Computed values

hexagonal MnNiGa (space group P63/mmc) by r2SCAN meta-GGA -> volume per atom 13.0 Å3/atom
RbGd<sub>2</sub>AgS<sub>4</sub> (space group Cmcm) by HSE06 hybrid DFT -> computed E<sub>g</sub>^dir 2.36 eV, computed band-gap energy (incl. SOC) 2.24 eV